Simulation summary

crystal & symmetry & theory & result \\
\hline
Cd4TeSeS2 & Cm & PW91 & theoretical electronic band gap 0.40 eV \\
ordered Sr0.5Ca0.5NbO3 & P4/mmm & SevenNet-l3i5 (machine-learned potential) & cell volume per atom 13.5 Å³ per atom \\